Within r2SCAN+rVV10, WOI₂ (space group #148) (remark: the magnetic order is undecided) is found to have a maximum local magnetic moment of 0.20 μ_B, a saturation magnetization of 0.03 T, an abs(P(EF)) of 89 % and an energy of the lowest non-ferromagnetic order relative to the ferromagnetic state of 1 meV per magnetic atom. ScZr₃N₅ (space group #2) was studied in r²SCAN, where its average volume per atom equals 13.1 Å³ per atom.